Simulation summary

According to r2SCAN on r2SCAN+rVV10 geometries, an I atom (bonded to 2 In of the surface) of reacted SiH2I2 (split into H2ISi (on O) and I (on In)) on bare (111) surface of cubic bixbyite In2O3 (surface coverage 0.56 nm⁻²) (remark: other products may be lower) has a ground-state q_Bader(I) of -0.52 e, a q_Bader(I) with the core hole (hole charge included) of 0.09 e and a Bader electrons gained by the adsorbate upon core-hole creation (overestimates the charge transfer) of 0.36.